Computed values

r²SCAN run on amorphous InGaZnO4 (cooled at 270 K/ps), In atom (with a share of the trapped electrons; neighbours O at 2.15, 2.16, 2.27, 2.34 and 2.37 Å; nearest metal Ga at 2.60 Å; 2.34 Å from the defect) at an O vacancy holding one H (charge -1; as H on metal; the missing O was bonded to 1 In, 1 Ga and 2 Zn; nearest metals Ga at 1.9 Å, Zn at 2.1 Å, In at 2.3 Å, Ga at 2.4 Å and Zn at 2.5 Å) (remark: such values missed their lab check, which had only other elements; a learned potential made the glass; metals trap two of the electrons, and in HSE06 such forms are almost never as stable as charge +1) finished: ¹¹⁵In C_Q = 256 MHz, EFG asymmetry parameter η = 0.65